DFT results

amorphous Al$_{2}$O$_{3}$ surface with an F coverage of 7.2 nm⁻², reaction AlCl* + F* + SiCl4(g) → AlCl2* + SiFCl3(g) at a top Al atom (originally bonded to 2 O and 2 F), 1.11 nm² cell
functional: HSE06-D3(BJ)//r²SCAN+rVV10
remark: not checked against measurements; a state may be metastable; one patch of a glass that a learned potential made; the surface is metastable, as it has a lower form
reaction energy of the ligand's uptake: -0.21 eV

chlorinated monoclinic HfO2(-111), with 9.2 Cl per nm², reaction Hf(N2H4)* + N2H4(g) → Hf(N2H4)2* at a top Hf atom (originally bonded to 4 O and 3 Cl), 1.31 nm² cell
functional: rev-vdW-DF2//r²SCAN+rVV10
remark: not checked against measurements; includes the strain of a crowded layer; may include a rearrangement of the surface
reaction energy of the ligand's uptake: -0.99 eV